Calculated properties

tetragonal AgIn3As2S2 [P-4m2], at p = 1.5 GPa by MACE-MPA-0 (machine-learned potential) => lowest Γ-point phonon frequency excluding acoustic modes (imaginary reported as negative) 41.62 cm⁻¹
rhombohedral MgB2GeO6 [R-3] by PBEsol => lowest Γ-point phonon frequency excluding acoustic modes (imaginary reported as negative) 258.1 cm⁻¹, average electronic part of the relative permittivity 3.406, long-wavelength index of refraction (isotropic average) 1.846, optical birefringence (extraordinary minus ordinary) -0.146
rhombohedral hafnium vanadium carbide (HfV2C2) [R-3m] by HSE06 => lowest Γ-point phonon frequency excluding acoustic modes (imaginary reported as negative) 137.3 cm⁻¹
rhombohedral sodium lead mercury chloride (Na2PbHgCl6) [R3], uniaxially strained by -0.75% along [1-100] by PBEsol => lowest Γ-point phonon frequency excluding acoustic modes (imaginary reported as negative) 49.99 cm⁻¹, average electronic part of the relative permittivity 3.891, long-wavelength index of refraction (isotropic average) 1.973
trigonal Nb-V-Au compound Nb2VAu9 [P-3m1] by r²SCAN => lowest Γ-point phonon frequency excluding acoustic modes (imaginary reported as negative) 40.40 cm⁻¹
tetragonal silver cadmium zirconium sulfide (Ag2CdZrS4) [I-42m] by PET-MAD-S 1.6 (machine-learned potential) => lowest Γ-point phonon frequency excluding acoustic modes (imaginary reported as negative) 38.36 cm⁻¹
tetragonal cadmium tin zinc telluride (CdSnZn2Te4) [I-4], uniaxially strained by -0.75% along [001] by r²SCAN => lowest Γ-point phonon frequency excluding acoustic modes (imaginary reported as negative) 29.32 cm⁻¹
orthorhombic red lead [Pbam], -0.75% equibiaxial strain in (100) by PBEsol => lowest Γ-point phonon frequency excluding acoustic modes (imaginary reported as negative) 29.95 cm⁻¹, average electronic part of the relative permittivity 6.905, long-wavelength index of refraction (isotropic average) 2.628; vs measured: unstrained Pb3O4 (phase not stated): refractive index 2.42 (powder, at 589 nm, pigment)
monoclinic sodium yttrium indium oxide (Na2YInO4) [P2/m] by r2SCAN+D3(BJ) => lowest Γ-point phonon frequency excluding acoustic modes (imaginary reported as negative) 108.6 cm⁻¹, average electronic part of the relative permittivity 3.491, long-wavelength index of refraction (isotropic average) 1.869
chalcopyrite copper gallium telluride, ε = +1.5% along [001], all other strain components zero by HSE06 => lowest Γ-point phonon frequency excluding acoustic modes (imaginary reported as negative) 58.65 cm⁻¹
monoclinic Sr2GeSe4 [P2_1/m], cell parameters taken from Sr2GeS4 by PBEsol => lowest Γ-point phonon frequency excluding acoustic modes (imaginary reported as negative) -29.28 cm⁻¹
FeSi-type ruthenium monosilicide, uniaxially strained by +1.5% along [001] by CHGNet 0.3.0 (machine-learned potential) => lowest Γ-point phonon frequency excluding acoustic modes (imaginary reported as negative) 83.20 cm⁻¹
orthorhombic Ta-Nb-Ni compound TaNb3Ni2 [Amm2], -0.8% equibiaxial strain in (100) by PBEsol => lowest Γ-point phonon frequency excluding acoustic modes (imaginary reported as negative) 116.4 cm⁻¹
tetragonal iridium silicide (Ir2Si) [I4/mmm], cell parameters taken from Pt2Si by LDA => lowest Γ-point phonon frequency excluding acoustic modes (imaginary reported as negative) 108.2 cm⁻¹
orthorhombic Mn-Ir compound MnIr5 [Cmmm] by PBEsol => lowest Γ-point phonon frequency excluding acoustic modes (imaginary reported as negative) 122.9 cm⁻¹
hexagonal krypton [P6_3/mmc], at p = 3 GPa by vdW-DF3-opt1 => lowest Γ-point phonon frequency excluding acoustic modes (imaginary reported as negative) 48.38 cm⁻¹
monoclinic Co-Ni-Al compound Co2NiAl3 [C2/m], -4.5% biaxial (001) strain at constant perpendicular cell length by PET-OMat-S (machine-learned potential) => lowest Γ-point phonon frequency excluding acoustic modes (imaginary reported as negative) 182.8 cm⁻¹
monoclinic C6Br4O6Ru2 [C2/m], at p = 0.5 GPa by HSE06+D3(BJ) => lowest Γ-point phonon frequency excluding acoustic modes (imaginary reported as negative) 33.67 cm⁻¹
tetragonal cadmium diarsenide [I4_122], uniaxially strained by +1.6% along [001] by r²SCAN => lowest Γ-point phonon frequency excluding acoustic modes (imaginary reported as negative) 51.93 cm⁻¹
rhombohedral Sb4Se2S [R-3m], at p = 1.5 GPa by r2SCAN+D3(BJ) => lowest Γ-point phonon frequency excluding acoustic modes (imaginary reported as negative) 29.98 cm⁻¹
monoclinic La-Al-Ga compound La4AlGa3 [Cm], +1% equibiaxial strain in (001) by PBEsol => lowest Γ-point phonon frequency excluding acoustic modes (imaginary reported as negative) 61.31 cm⁻¹
cubic Hf-Ir-Sn compound HfIrSn [F-43m] by vdW-DF3-opt1 => lowest Γ-point phonon frequency excluding acoustic modes (imaginary reported as negative) 140.2 cm⁻¹
tetragonal B2NP [P-4m2] by PBEsol => lowest Γ-point phonon frequency excluding acoustic modes (imaginary reported as negative) 401.4 cm⁻¹, direction-averaged lattice contribution to the thermal conductivity at 300 K 124.2 W m-1 K-1, in-plane (⊥ c) lattice thermal conductivity at 300 K 124.6 W m-1 K-1, c-axis lattice thermal conductivity at 300 K 123.5 W m-1 K-1, average κ_L at 300 K (isotopically pure) 131.8 W m-1 K-1
Cu2Co2PtNi [P4/mmm], +1% biaxial strain in the (001) plane, other dimensions held by EAM (force field) => lowest Γ-point phonon frequency excluding acoustic modes (imaginary reported as negative) 75.49 cm⁻¹